protonolysis reaction InF<sub>3</sub> + HN(CH<sub>3</sub>)<sub>2</sub> → In(N(CH<sub>3</sub>)<sub>2</sub>)F<sub>2</sub> + HF in the gas phase by collision-limit rate theory on ωB97M-V//ωB97X-D3(BJ) (remark: this method missed its lab check on rates; no saddle was found, and the real rate may be far lower; the pair may be trapped as a complex) → common logarithm of an upper bound on the high-pressure-limit reaction probability per collision at 100 °C -4.7, common logarithm of an upper bound on the high-pressure-limit reaction probability per collision at 200 °C -3.9, common logarithm of an upper bound on the high-pressure-limit reaction probability per collision at 300 °C -3.4, common logarithm of an upper bound on the high-pressure-limit reaction probability per collision at 400 °C -3.0